Simulation summary

r²SCAN+U predicts that V4O7 (P-1) (remark: not an altermagnet) has a degree of spin polarisation of a current flowing in the best direction of 0.00 %, a maximal altermagnetic spin-splitting energy of 0.00 eV and an average altermagnetic (AM) splitting of opposite-spin bands of 0.000 eV.
r2SCAN meta-GGA predicts that YIn3N4 (Cm) has a formation energy from the elements of -0.5 eV per atom.